Calculated properties

| crystal | symmetry | system | theory | energy margin of the topological classification (G0W0) [eV] | E_inv (G0W0, negative for inverted bands) [eV] | lasting inversion energy from one-shot GW [eV] |
|---|---|---|---|---|---|---|
| CaSn2As2 | R-3m | start: HSE06 | G0W0 from HSE06 with spin-orbit coupling | 0.04 | 0.04 | 0.04 |